Calculations on 1T-TaS2 [P-3m1] with r2SCAN+rVV10 yield a calculated density of 6.964 g/cm^3, a mean distance to the closest neighbouring atom of 2.469 Å, a unit-cell edge length a of 3.370 Å, a c of 5.943 Å and a mean distance d_avg of the 3 nearest atoms from the S site of 2.469 Å. When it is measured, the density is 7.1 g/cm³ (1s, pycnometry) and a = 3.36, c = 5.9 Å (octahedral coordination).
Calculations on Ba2MoO6Zn [Fm-3m, #225] with DFT (PBEsol) yield a Hill shear modulus of 63.25 GPa, a VRH Young's modulus of 165.2 GPa, an elastic constant C11 of 198.8 GPa, an elastic constant C12 of 113.5 GPa and an elastic constant C44 of 82.37 GPa.
Calculations on MgOSr3 [Pm-3m, #221] with vdW-DF2 yield a density of electronic states g(E) within roughly 0.2 eV on either side of the Fermi level of 0.749 states/eV per atom.
Calculations on ScAgSe2 [P-3m1] (+0.75% biaxial strain in the (10-10) plane) with DFT (PBEsol) (remark: doubtful) yield a me* of 0.39 m₀.
With DFT (PBEsol), we obtain for Al3CrSi2Zr3 [P-62m, #189] a lowest zone-center optical phonon frequency (negative if imaginary) of 94.25 cm^-1.
Calculations on VWFe2Co8 [P-4m2] with MACE-MPA-0 (machine-learned potential) yield a bulk modulus B of 234 GPa.
With DFT-LDA, we obtain for Y3MnAl3Si2 [P-62m] (remark: doubtful: it includes the strain energy of another functional's geometry) an E_form of -0.63 eV atom⁻¹.
With HSE06+D3(BJ), we obtain for S2Sn3Te4 [P3m1, #156] (+3% [11-20] uniaxial strain) a calculated Eg of 0.00 eV.